Calculated properties

[r2SCAN+rVV10 shifted to the HSE06 gap] C9H11ClN4 (P-1): onset of direct absorption at 1 per μm = 4.00 eV, computed onset above band gap = 0.01 eV, onset of direct absorption at 10 per μm = 4.36 eV, direct absorption at 589 nm = 0.00 per μm, efficiency of an ideal solar cell 0.5 μm thick by direct absorption = 0.0 %
[DFT (r2SCAN)] Rb2K2F5 (Cmce): magnetisation = 0.067 T, spin polarisation at Fermi level = -100 %
[DFT (r2SCAN)] Ca2IrPdAl4 (Amm2): colour CIELAB (L*) = 76, colour CIELAB (a*) = 7, colour CIELAB (b*) = 10, colour CIELAB (C*) = 12
[DFT (r2SCAN)] LaPdGe3 (I4mm): states at the Fermi level per eV per atom of its element (La 5d) = 0.20, states at the Fermi level per eV per atom of its element (La 4f) = 0.092, states at the Fermi level per eV per atom of its element (Pd 4d) = 0.12, states at the Fermi level per eV per atom of its element (Ge 4s) = 0.038, states at the Fermi level per eV per atom of its element (Ge 4p) = 0.19
[r2SCAN+rVV10 shifted to the HSE06 gap] Cs3Er2Br9 (R-3c): refractive index at 589 nm (across c) = 1.85, refractive index at 589 nm (along c) = 1.83
[DFT (r2SCAN)] Y4CuGa3 (P4/mmm): reflectance (450 nm) = 54 %, reflectance (550 nm) = 55 %, reflectance (633 nm) = 58 %, reflectance (650 nm) = 58 %
[DFT (r2SCAN)] DyAl3 (R-3m): elastic constant (C11) = 131 GPa, elastic constant (C12) = 34.8 GPa, elastic constant (C13) = 55.5 GPa, elastic constant (C33) = 168 GPa, elastic constant (C44) = 76.7 GPa, elastic constant (C14) = -3.3 GPa
[DFT (r2SCAN)] TiZnGa2 (P4/mmm): resistivity times mean free path along worst axis = 14.5 ×10⁻¹⁶ Ω m²
[r2SCAN+rVV10] AuSbSe3 (C2/m): band centre from the valence band top (filled shells, Se 4p) = -2.94 eV
[r2SCAN+rVV10] KLi2AsBr6 (R-3): electron density of states mass = 5.3 m_e, effective density of conduction states at 300 K = 3e+20 per cm³, distance to the next conduction band = 0.04 eV, hole mass = 3.4 m_e, hole density of states mass = 13 m_e, effective density of valence states at 300 K = 1.2e+21 per cm³
[r2SCAN+U] CoCrF5 (Immm): volume = 12.7 Å³ per atom
[DFT (r2SCAN)] NiIr4 (R-3m): net magnetic moment = 0.17 μB per atom
[r2SCAN + SOC] La2AgCuO2Se2 (P-4m2): valence spin splitting = 0.00 meV, conduction spin splitting = 0.00 meV
[hybrid DFT (HSE06)] FeNF2 (C2/m): computed band gap = 4.03 eV
[r2SCAN+rVV10] RbGdTeSe (R3m): quadrupole coupling size (Gd) = 77.3 MHz, highest NQR line (Gd) = 38.7 MHz, field gradient Vzz (Te) = 1.66 ×10²¹ V/m², field gradient's asymmetry (Te) = 0.01, field gradient Vzz (Se) = -1.03 ×10²¹ V/m², field gradient's asymmetry (Se) = 0.04
[r2SCAN + SOC] Na3BiSiO4(CO3) (P21/m): valence spin splitting = 0.00 meV, valence spin splitting coefficient α = 0.00 eV Å, conduction spin splitting = 0.00 meV, conduction spin splitting coefficient α = 0.00 eV Å